Ti2PtCuIn2 in P-6m2
functional: rSCAN
computed band gap: 0.0 eV